At the r2SCAN+rVV10 level, the (001) surface of Sr8Bi4OF2 in I4/mmm (ending in Sr over Bi, from the bulk band edges) shows an electron affinity of 1.88 eV.
At the r2SCAN+rVV10 level, a (010)-oriented monoclinic Ge4Te3S surface in P2/c (terminated by Te over Te and 2 Ge, from the bulk band edges) shows an electron affinity of 4.04 eV.